Task: estimate the r2SCAN+rVV10 result for Cu$_{2}$HgIn$_{2}$S$_{5}$ (space group Cm, monoclinic).
Answer: mean atomic volume 21.8 Å3/atom

Q: What does r2SCAN give for Cu$_{2}$BeGeS$_{4}$ (space group I-4, tetragonal)?
A: The mean atomic volume is 17.1 Å3/atom.